| Compound | Space group | System | Theory | Density of states within about 0.2 eV of the Fermi level [states/eV per atom] |
|---|---|---|---|---|
| La5NS4 | I4/mmm | (110) surface plane, d_slab = 11.5 Å | HISS | 0.362 |